BN in F-43m, Mn on B's site, charge +1, spin 1/2, about D2d symmetry, nucleus: Mn with 4 N at 1.75 Å, part of the defect and with the most spin by r²SCAN on HSE06 geometries (remark: not checked against measurements) -> quadrupole coupling eQVzz/h of ⁵⁵Mn 92.4 MHz
gas-phase abstraction Pt(MeCp)(CH3)3 + O → Pt(MeCp)(CH2)(CH3)2 + OH by PBE0-D3(BJ)//ωB97X-D3(BJ) (remark: the same calculation in ωB97M-V missed its lab check on transition metals' reaction enthalpies) -> reaction enthalpy at 298 K -20.7 kJ/mol
amorphous oxide of In and Ga in the atomic ratio 1:2, H atom (neighbours Ga at 1.55 Å (which has 3 O); nearest O at 2.63 and 2.76 Å) at interstitial H (charge -1; as H on metal; nearest metals Ga at 1.5 Å, In at 2.7 Å, Ga at 2.8 Å, Ga at 3.5 Å and Ga at 3.6 Å) by r2SCAN (remark: such values missed their lab check, which had only other elements; a learned potential made the glass; usually not the lowest form at this charge; includes a lasting rearrangement of the glass) -> quadrupole coupling C_Q of ²H 0.079 MHz, field-gradient asymmetry η 0.11
a single Ag adatom at an A step (with a square microfacet) of Zr(0001) by r²SCAN+rVV10 (remark: this method missed its lab check on barriers; the slab's magnetism may be an artefact) -> hopping barrier on the upper terrace 0.082 eV, hopping barrier along the step's foot 0.289 eV, barrier for descending the step by a hop, from its upper edge 0.537 eV, Ehrlich-Schwoebel barrier by a hop (descent saddle less terrace saddle) 0.589 eV, barrier for descending the step by exchange, from its upper edge 0.512 eV, Ehrlich-Schwoebel barrier by exchange (descent saddle less terrace saddle) 0.563 eV
amorphous In-Ga-Zn oxide (In:Ga:Zn = 1:4:1), In atom (with a share of the trapped electrons; neighbours O at 2.07, 2.19, 2.24 and 2.32 Å; nearest metal Ga at 2.61 Å; 3.93 Å from the defect) at interstitial H (charge -1; as a hydroxyl; nearest metals Ga at 2.3 Å, Ga at 2.4 Å, Ga at 2.6 Å, Ga at 2.7 Å and Ga at 2.8 Å) by HSE06 ΔSCF on r²SCAN geometries (remark: not checked against measurements; a learned potential made the glass; metals trap two of the electrons, and in HSE06 such forms are almost never as stable as charge +1; includes a lasting rearrangement of the glass; without the cell's charged background, about 0.2 eV higher per unit of positive charge) -> core-level In 3d binding-energy shift (relative to its element's mean in the defect-free film) -0.63 eV
cubic rocksalt (B1) ZnO with sodium and gallium substituting 4.17% and 4.17% of the cations, respectively, σ = 0, single SQS configuration, Zn44Na2Ga2O48 by LDA (remark: the same calculation in HSE06 missed its lab check) -> calculated band gap (counting any defect levels) 1.1 eV
Ge(111), with one H on each top Ge atom, after replacing 7.2 H per nm² by Br, reaction H(surface) + 1/2 Br2(g) → Br(surface) + 1/2 H2(g), 1.25 nm² cell by r²SCAN+rVV10 (remark: this method missed its lab check on metals) -> mean reaction energy (from zero up to this coverage) -1.33 eV
Ru(DMPD)(EtCp)/O3 thermal ALD process for Ru on Ru(10-11), doses: 10 Pa for 2 s then 100 Pa for 10 s, with 5 s purges, dmpd: 2,4-dimethylpentadienyl by a mean-field microkinetic model on optB88-vdW//rev-vdW-DF2 (worse than guessing on published processes) (remark: this model missed its lab check; the model has no sink for the precursor's carbon, so any that stays limits growth; saturation is unsure, as dense layers rebuild the surface; no growth of Ru, with solid RuO2 favoured; that may be false, as this functional puts deposition too far uphill) -> net Ru growth per cycle (100 °C) 0.00 atoms/nm²
reaction of the Ta2O5 model cluster TaO(OH)2-OTaO(OH)2 with HF2⁻ and NH4⁺ in water that breaks the Ta–O bond, 1 M pre-complexed etchant, +3 explicit H2O, new metal-ligand bond forms first by ωB97M-V/SMD//B3LYP-D4 (remark: this method missed its lab check; the change with temperature is unreliable; rough, as its top isn't a saddle; the metal has fewer neighbors than in many solids, so may react far more easily than its film; the metal may hold too few waters; ωB97M-V's barriers on metals are below measured ones; forms with a further bridge, which can be much lower, were left out) -> Gibbs energy barrier at 80 °C (largest rise from the reactants or any minimum reached first) 62.9 kJ/mol, log10 of the Eyring rate per bond in s⁻¹ (80 °C, 1 mol/L of preassociated etchant) 3.6
amorphous oxide of In and Ga in the atomic ratio 2:1, O atom (bonded to 3 In and 1 Ga; 3.63 Å from the defect) at an O vacancy holding two H (charge 0; as two H on metals; the missing O was bonded to 1 In and 2 Ga; nearest metals Ga at 1.9 Å, Ga at 2.0 Å, In at 2.5 Å, In at 3.1 Å and In at 3.3 Å) by r2SCAN (remark: such values missed their lab check; a learned potential made the glass) -> quadrupole coupling C_Q of ¹⁷O 1.99 MHz, field-gradient asymmetry η 0.87
In-Ga-Zn oxide (amorphous, 2:3:1 metal atomic ratio), O atom (bonded to 1 In and 2 Zn; 3.65 Å from the defect) at interstitial H (charge -1; as a hydroxyl; nearest metals Zn at 2.4 Å, Ga at 2.6 Å, In at 2.7 Å, In at 2.8 Å and Ga at 3.0 Å) by r2SCAN (remark: not checked against measurements; a learned potential made the glass; it may ionize in a larger cell; metals trap two of the electrons, and in HSE06 such forms are almost never as stable as charge +1; without the cell's charged background, about 0.2 eV higher per unit of positive charge; with the core hole its sign may differ) -> initial-state O 1s binding-energy shift (relative to its element's mean in the defect-free film) -0.47 eV, initial-state O 1s binding-energy shift (relative to the same atom without the defect) 0.11 eV
amorphous Ga-Zn oxide (Ga:Zn = 1:5), Zn atom (bonded to 5 O; to 4 O without the defect; 3.72 Å from the defect) at an O vacancy (charge +2; the missing O was bonded to 4 Zn; nearest metals Zn at 1.6 Å, Zn at 1.9 Å, Zn at 2.2 Å, Zn at 2.5 Å and Zn at 3.1 Å) by r2SCAN (remark: not checked against measurements; a learned potential made the glass; includes a lasting rearrangement of the glass; without the cell's charged background, about 0.2 eV higher per unit of positive charge; with the core hole its sign may differ) -> initial-state Zn 1s binding-energy shift (relative to its element's mean in the defect-free film) -0.31 eV, initial-state Zn 1s binding-energy shift (relative to the same atom without the defect) 0.11 eV